Simulation summary

Within r²SCAN-L, BeCd3Te2Se2 [Cmm2] is found to have an energy of mixing from BeCd3Se4 and BeCd3Te4 in the P-43m structure of 16.31 meV/atom.